| Crystal | Space group | Functional | Result |
|---|---|---|---|
| La₅InTe₄ | I4/m | r2SCAN+rVV10 | zz component of the In electric-field-gradient tensor in its principal axis system 3.88 ×10²¹ V/m²; indium electric field gradient (EFG) asymmetry parameter 0.00; In quadrupolar coupling constant C_Q (absolute value) 72.4 MHz; frequency of the uppermost In NQR line 12.1 MHz; zz component of the Te electric-field-gradient tensor in its principal axis system 2.78 ×10²¹ V/m²; tellurium electric field gradient (EFG) asymmetry parameter 0.47 |
| VWNiIr | Pmmm | DFT-r2SCAN | zz component of the Ni electric-field-gradient tensor in its principal axis system -2.42 ×10²¹ V/m²; nickel electric field gradient (EFG) asymmetry parameter 0.22; Ni quadrupolar coupling constant C_Q (absolute value) 9.47 MHz; frequency of the uppermost Ni NQR line 4.77 MHz |
| RbPbPS₄ | Pnma | r2SCAN+rVV10 | zz component of the Rb electric-field-gradient tensor in its principal axis system 4.11 ×10²¹ V/m²; rubidium electric field gradient (EFG) asymmetry parameter 0.45; Rb quadrupolar coupling constant C_Q (absolute value) 13.3 MHz; frequency of the uppermost Rb NQR line 6.86 MHz; zz component of the Pb electric-field-gradient tensor in its principal axis system 15.3 ×10²¹ V/m²; lead electric field gradient (EFG) asymmetry parameter 0.43 |
| Ba₂CaGa | P4/mmm | DFT-r2SCAN | zz component of the Ba electric-field-gradient tensor in its principal axis system 1.35 ×10²¹ V/m²; barium electric field gradient (EFG) asymmetry parameter 0.00; Ba quadrupolar coupling constant C_Q (absolute value) 7.68 MHz; frequency of the uppermost Ba NQR line 3.84 MHz; zz component of the Ca electric-field-gradient tensor in its principal axis system 1.18 ×10²¹ V/m²; calcium electric field gradient (EFG) asymmetry parameter 0.00 |
| SrNiAlSi2 | I-4m2 | DFT-r2SCAN | zz component of the Si electric-field-gradient tensor in its principal axis system 2.48 ×10²¹ V/m²; silicon electric field gradient (EFG) asymmetry parameter 0.01 |
| LiRuO2 | Pnnm | DFT-r2SCAN | zz component of the Li electric-field-gradient tensor in its principal axis system -0.07 ×10²¹ V/m²; lithium electric field gradient (EFG) asymmetry parameter 0.25; Li quadrupolar coupling constant C_Q (absolute value) 0.069 MHz; frequency of the uppermost Li NQR line 0.035 MHz; zz component of the Ru electric-field-gradient tensor in its principal axis system -10.4 ×10²¹ V/m²; ruthenium electric field gradient (EFG) asymmetry parameter 0.52 |
| CuNiMnTe₃ | P2₁/m | r2SCAN+rVV10 | zz component of the Cu electric-field-gradient tensor in its principal axis system -1.29 ×10²¹ V/m²; copper electric field gradient (EFG) asymmetry parameter 0.90; Cu quadrupolar coupling constant C_Q (absolute value) 6.86 MHz; frequency of the uppermost Cu NQR line 3.86 MHz; zz component of the Ni electric-field-gradient tensor in its principal axis system -1.19 ×10²¹ V/m²; nickel electric field gradient (EFG) asymmetry parameter 0.67 |
| HfZr₃CN₃ | Pm-3m | DFT-r2SCAN | zz component of the N electric-field-gradient tensor in its principal axis system 0.82 ×10²¹ V/m²; nitrogen electric field gradient (EFG) asymmetry parameter 0.00; N quadrupolar coupling constant C_Q (absolute value) 0.403 MHz; frequency of the uppermost N NQR line 0.302 MHz |
| Hf₆As₂S | C2/m | DFT-r2SCAN | zz component of the As electric-field-gradient tensor in its principal axis system -5.11 ×10²¹ V/m²; arsenic electric field gradient (EFG) asymmetry parameter 0.23; As quadrupolar coupling constant C_Q (absolute value) 38.4 MHz; frequency of the uppermost As NQR line 19.4 MHz; zz component of the S electric-field-gradient tensor in its principal axis system 1.35 ×10²¹ V/m²; sulfur electric field gradient (EFG) asymmetry parameter 0.80 |
| KLi2Tl3I6 | C2/m | r2SCAN+rVV10 | zz component of the K electric-field-gradient tensor in its principal axis system 0.93 ×10²¹ V/m²; potassium electric field gradient (EFG) asymmetry parameter 0.80; K quadrupolar coupling constant C_Q (absolute value) 1.36 MHz; frequency of the uppermost K NQR line 0.750 MHz; zz component of the Li electric-field-gradient tensor in its principal axis system -0.057 ×10²¹ V/m²; lithium electric field gradient (EFG) asymmetry parameter 0.26 |
| AgCu₂TaS₄ | I-42m | DFT-r2SCAN | zz component of the Ag electric-field-gradient tensor in its principal axis system 4.13 ×10²¹ V/m²; silver electric field gradient (EFG) asymmetry parameter 0.00; zz component of the Cu electric-field-gradient tensor in its principal axis system -0.43 ×10²¹ V/m²; copper electric field gradient (EFG) asymmetry parameter 0.00; Cu quadrupolar coupling constant C_Q (absolute value) 2.27 MHz; frequency of the uppermost Cu NQR line 1.13 MHz |
| Cs2AgCeI6 | Fm-3m | r2SCAN+U | zz component of the Cs electric-field-gradient tensor in its principal axis system 0.00 ×10²¹ V/m²; zz component of the Ag electric-field-gradient tensor in its principal axis system 0.00 ×10²¹ V/m²; zz component of the Ce electric-field-gradient tensor in its principal axis system 0.00 ×10²¹ V/m²; zz component of the I electric-field-gradient tensor in its principal axis system 18.2 ×10²¹ V/m²; iodine electric field gradient (EFG) asymmetry parameter 0.00; I quadrupolar coupling constant C_Q (absolute value) 302 MHz |